{"compound": "ThTlInF6", "space_group": "P-6", "system": "+3% biaxial strain in the (0001) plane, other dimensions held", "method": "DD-PBE0", "calculated minimum direct band gap [eV]": 4.572}
{"compound": "MgZn2S3", "space_group": "P3m1", "system": "-0.5% biaxial strain in the (0001) plane", "method": "DD-r2SCANH", "calculated minimum direct band gap [eV]": 4.194}
{"compound": "NaScPb2O6", "space_group": "R3, no. 146", "method": "HSE12s", "calculated minimum direct band gap [eV]": 2.111}
{"compound": "Rb2TlPO4", "space_group": "Imm2", "system": "on the lattice of K2TlPO4", "method": "DD-r2SCANH", "calculated minimum direct band gap [eV]": 6.863}
{"compound": "Zr2TaNb5O12", "space_group": "P1, no. 1", "method": "HSE06", "calculated minimum direct band gap [eV]": 2.186}
{"compound": "InGa5N6", "space_group": "P3m1, no. 156", "method": "LDA", "calculated minimum direct band gap [eV]": 0.750}
{"compound": "zinc-blende ZnSe", "space_group": "F-43m", "system": "+1.5% uniaxial strain along [110]", "method": "mBEEF", "calculated minimum direct band gap [eV]": 1.914, "measured": "unstrained ZnSe (zincblende, F-43m): band gap = 2.7 eV (298 K)"}
{"compound": "LaBiAl2O6", "space_group": "Imm2, no. 44", "method": "WC", "calculated minimum direct band gap [eV]": 3.557}
{"compound": "PbTe2", "space_group": "I4/mcm, no. 140", "system": "+2.25% [110]/[001] shear strain", "method": "TASK", "remark": "doubtful: the gap is so narrow that the bands may be crossed or inverted", "calculated minimum direct band gap [eV]": 0.638}
{"compound": "InGaSe2I2", "space_group": "Cm, no. 8", "system": "(010) in-plane biaxial strain of +0.75%", "method": "r2SCAN+D3(BJ)", "calculated minimum direct band gap [eV]": 1.506}
{"compound": "In3Ga3As4Bi2", "space_group": "P3m1, no. 156", "method": "HSE06", "remark": "doubtful", "calculated minimum direct band gap [eV]": 0.517}
{"compound": "MgZn4Te5", "space_group": "I-4m2, no. 119", "method": "HSE06", "calculated minimum direct band gap [eV]": 2.346, "harmonic mean of the directional hole effective masses [m_e]": 0.277}